DFT results

| Crystal | Space group | Case | Theory | Result |
|---|---|---|---|---|
| Ba5As2OTe | P4/mmm | - | HSE06 | density 5.015 g/cc; average distance from each atom to its closest neighbor 3.053 angstrom; unit-cell edge length a 5.096 angstrom; unit-cell edge length c 12.49 angstrom; average As-site bond length (9 nearest neighbors) 3.607 angstrom |
| Fe2NiAl2B2 | Cmmm, no. 65 | - | PBEsol | density 6.025 g/cc; average distance from each atom to its closest neighbor 2.105 angstrom; unit-cell edge length a 2.879 angstrom; b lattice parameter 16.85 angstrom; unit-cell edge length c 2.795 angstrom; average Fe-site bond length (6 nearest neighbors) 2.116 angstrom |
| Sr3Ir | P6_322, no. 182 | - | r²SCAN | density 4.650 g/cc; average distance from each atom to its closest neighbor 2.967 angstrom; unit-cell edge length a 7.294 angstrom; unit-cell edge length c 7.053 angstrom; average Ir-site bond length (6 nearest neighbors) 2.967 angstrom |
| ReMoPAs3 | Cm, no. 8 | - | r²SCAN | density 9.197 g/cc; average distance from each atom to its closest neighbor 2.463 angstrom; unit-cell edge length a 8.847 angstrom; b lattice parameter 3.325 angstrom; unit-cell edge length c 7.626 angstrom; conventional-cell β 120.0 deg |
| CaMgCo4 | F-43m | +0.75% uniaxial strain along [001] | PBEsol | density 5.978 g/cc; average distance from each atom to its closest neighbor 2.573 angstrom; shortest Mg–neighbor distance in the first coordination shell 2.865 angstrom; maximum first-shell bond length around magnesium 3.003 angstrom; mean lateral strain ε_lat -0.270 % |
| Sc3AsS3 | P2_1/m, no. 11 | - | PBEsol | density 3.667 g/cc; average distance from each atom to its closest neighbor 2.527 angstrom; unit-cell edge length a 7.164 angstrom; b lattice parameter 3.770 angstrom; unit-cell edge length c 10.41 angstrom; conventional-cell β 99.88 deg |
| C8H6IN | P-1, no. 2 | - | HSE06+D3 | density 2.016 g/cc; average distance from each atom to its closest neighbor 1.214 angstrom; unit-cell edge length a 7.473 angstrom; b lattice parameter 8.040 angstrom; unit-cell edge length c 8.365 angstrom; average distance from the I site to its first coordination shell 2.080 angstrom |
| BaZrN2 | R-3m, no. 166 | - | r²SCAN | density 6.688 g/cc; average distance from each atom to its closest neighbor 2.419 angstrom; unit-cell edge length a 3.416 angstrom; unit-cell edge length c 18.91 angstrom; average Ba-site bond length (6 nearest neighbors) 2.797 angstrom |